When a (100) slab of tetragonal U₂Co₂Al (space group P4/mbm) (10.5 Å film) is calculated with GGA-PBEsol, the work function φ is 3.1 eV.